First-principles data

## fluorinated beta-Ga₂O₃(010), 11.6 F/nm², reaction Ga(CH3COO)* + 2 F* → Ga vacancy + GaF2(CH3COO)(g) at a top Ga atom (originally bonded to 3 F and 2 O), 1.37 nm² cell
r2SCAN+rVV10 results
remark: not checked against measurements; the surface is metastable, as it has a lower form
E_des of the etch product: 5.56 eV

## fluorinated α-Al₂O₃ (0001) surface with an F coverage of 15.3 nm⁻², reaction Al(hfac)3* → Al vacancy + Al(hfac)3(g) at a top Al atom (originally bonded to 3 O and 3 F), 1.37 nm² cell
HSE06-D3(BJ)//r2SCAN+rVV10 results
remark: not checked against measurements
E_des of the etch product: 0.98 eV

## HfO₂(-111) (monoclinic, chlorinated surface, 9.2 Cl/nm²), reaction HfI2* + 2 Cl* → Hf vacancy + HfCl2I2(g) at a top Hf atom (originally bonded to 4 O and 3 Cl), 1.31 nm² cell
HSE06-D3(BJ)//r2SCAN+rVV10 results
remark: not checked against measurements; includes the strain of a crowded layer; may include a rearrangement of the surface
E_des of the etch product: 1.89 eV

## α-AlF₃ (01-12) surface with one additional AlF₃ unit on it, reaction Al(acac)3* → Al(acac)3(g) at the added Al atom (originally bonded to 5 F), 1.92 nm² cell
HSE06-D3(BJ)//r2SCAN+rVV10 results
remark: not checked against measurements; a state may be metastable; crowded by its periodic images
E_des of the etch product: 3.49 eV